DFT results

When the reaction O-H* + InMe3 → O-InMe2* + CH4 (InMe3 = trimethylindium) at a full inhibitor layer of butanethiol (bound by BuSH + OH* → C4H9S* + H2O; 3.3 per nm²) on OH-terminated amorphous HfO2 (6.7 OH nm⁻²) (supercell area 1.19 nm², p_gas = 10 Pa) is calculated with transition-state theory on rev-vdW-DF2//r2SCAN+rVV10 (remark: not checked against measurements; one patch of a glass that a learned potential made; with estimated vibrations), the Arrhenius activation energy of the reaction from the adsorbed state (250 °C) is 0.63 eV, the log10 of the rate constant of the reaction from the adsorbed state in s⁻¹ (250 °C) is 7.1, the log10 of the reverse rate constant in s⁻¹ (250 °C) is -6.0, the Arrhenius activation energy of desorption of the gaseous product (250 °C) is 0.03 eV, the log10 of the rate constant of desorption of the gaseous product in s⁻¹ (250 °C) is 12.6 and the log10 of the reaction probability per collision (250 °C) is -4.6.